Calculations on a sheet of Ta2PdSe6 (C2/m) (1 layer) with DFT (PBE) yield a work function of 5.10 eV.
With DFT (PBE), we obtain for Y2TaNbO8 (C2) an energy of formation of -3.22 eV per atom.
Calculations on the (10-10) surface of LaY (R-3m) (6.4 Å film) with DFT (PBE) yield a density of states within about 0.2 eV of the Fermi level of 2.005 states/eV per atom.
Calculations on a free-standing 2D crystal of TiSnSSe3 (#6) (1 layer) with r2SCAN+rVV10 yield a density of states within about 0.2 eV of the Fermi level of 0.174 states/eV per atom.
Calculations on fcc cobalt(001) (10.4 Å film) with DFT (PBEsol) yield a density of states within about 0.2 eV of the Fermi level of 1.142 states/eV per atom, a spin polarisation near the Fermi level of -73.89 % and a largest spin moment on one atom of 1.803 μB.
With HSE06@PBE, we obtain for CsInI2(10-10) (#164) (17.9 Å film) an electron affinity of 2.53 eV.
Calculations on a neutral Cd monovacancy (V_Cd) (4-fold site) in Cd2AsI (#160) (28-atom cell) with DFT (PBEsol) yield a largest shift of a host atom of 0.207 Å.
With rigid-ion Morse (force field), we obtain for GeSiO4(010) (#65) (12.3 Å film) a surface energy of 1.85 J/m².
With PET-MAD-S 1.6 (machine-learned potential), we obtain for ZnCdTe2 (#115) a highest zone-centre vibration of the computed cell of 172.5 cm⁻¹ and an energy of mixing from CdTe and ZnTe in the F-43m structure of 10.09 meV/atom.
With DFT (PBEsol), we obtain for Sn3Si7C2 (#8) a calculated band gap of 0.00 eV.
Calculations on AuCuAl4 (Cccm) with WC yield a density of states within about 0.4 eV of the Fermi level of 0.344 states/eV per atom.
With DFT (PBE), we obtain for CrFeB8 (P2/m) a lowest optical phonon at the zone centre (negative if imaginary) of 263.0 cm⁻¹.
With optB88-vdW, we obtain for In2PAs(110) (#122) (6.4 Å film) a calculated band gap of 0.66 eV.
Calculations on niobium phosphide (NbP) (#44) (under +0.75% of biaxial strain in the (100) plane) with DFT (PBEsol) yield a lattice constant a of 3.300 Å, a lattice constant b of 3.344 Å and a lattice constant c of 11.37 Å.
With SCAN, we obtain for the (110) face of cesium iodide (CsI) (#225) (10.8 Å film) an electron affinity of 1.22 eV. Experimentally, CsI (Pm-3m) has an electron affinity of 0.1 eV.
With PET-OMAD-S (machine-learned potential), we obtain for the (001) surface of OsSbSe (P21/c) (8.9 Å film) a surface energy of 1.18 J/m².